N12 run on LaNi7O12 (Im-3, No. 204) (remark: doubtful) finished: enthalpy of formation = -1.04 eV per atom
SG4 run on LaBi2 (Cmmm, No. 65) (remark: doubtful: it includes the strain energy of another functional's geometry) finished: enthalpy of formation = -0.80 eV per atom